Calculated properties

YGaAl2O6 (space group R32); MACE-MPA-0 (machine-learned potential) (remark: doubtful: the cell and its end members may not have kept one structure); formation energy referenced to the R-3c phases of YAlO<sub>3</sub> and GaAlO<sub>3</sub> 73.44 meV per atom